Simulation summary

When wurtzite magnesium telluride (P63mc) is calculated with PBEsol, the elastic modulus C33 is 56.31 GPa, the elastic modulus C44 is 9.79 GPa, the isotropic Poisson ratio (VRH) is 0.362, the longitudinal wave speed cL in a polycrystal is 3.684 km s⁻¹, the vt (polycrystal) is 1.714 km s⁻¹ and the Debye temperature from elastic wave velocities is 178.5 K.

When Ni2Pt3MnRu2 (Cmmm) is calculated with PBEsol, the formation energy is 0.02 eV per atom.

When CaH2GeO4 (I-42d) (at 6 GPa) is calculated with LDA, the average volume per atom is 9.4 Å^3/atom.

When AlB3N3P (Pmm2) is calculated with r2SCAN+D3(BJ) (remark: doubtful), the directionally averaged hole effective mass (harmonic mean) is 0.884 m0.

We ran PBEsol on CuLi2NaO2 (I4mm) and found that its calculated bandgap energy is 2.36 eV.

We ran r2SCAN on Mo3Ti (Cmmm) and found that its average volume per atom is 15.8 Å^3/atom.

When WSrBa2O6 (R-3) (+1% uniaxial strain along [0001]) is calculated with HSE06, the calculated minimum direct band gap is 4.447 eV.

When dhcp Al (P63/mmc) (+3% biaxial strain in the (0001) plane, other dimensions held) is calculated with r2SCAN, the electronic density of states near the Fermi level (within about 0.2 eV) is 0.391 states/eV per atom, the average electron speed at the Fermi level is 13.54 10⁵ m/s, the strain energy is 18.23 meV per atom and the mean in-plane stress (negative in compression) is 5.484 GPa.

When GaCd2CuS4 (I-42m) is calculated with PBE+D3(BJ)+U, the directionally averaged hole effective mass (harmonic mean) is 0.352 m0.

We ran PBEsol on Ge5Si (Imm2) (-3% uniaxial strain along [100], other dimensions held) and found that its mean distance to the closest neighbouring atom is 2.399 Å, its shortest bond length from Si to its first coordination sphere is 2.383 Å and its maximum first-shell Si–neighbour separation r_max is 2.394 Å.

We ran LDA on Sn2VS6 (P-3m1) (-3% uniaxial strain along [11-20], other dimensions held) and found that its electronic density of states near the Fermi level (within about 0.2 eV) is 0.249 states/eV per atom, its degree of spin polarisation around EF is 83.39 % and its highest spin moment of any atom is 1.321 Bohr magnetons.

We ran PBEsol on cubic barium titanium oxide (Pm-3m) (-1.5% biaxial strain in the (110) plane) and found that its D_calc is 6.314 g/cm^3, its mean distance to the closest neighbouring atom is 2.128 Å, its shortest bond length from Ti to its first coordination sphere is 1.956 Å, its maximum first-shell Ti–neighbour separation r_max is 1.980 Å and its out-of-plane strain normal to (110) is 0.897 %. In the lab, unstrained BaTiO3 (cubic, Pm-3m) shows a density of 6.02 g/cm³.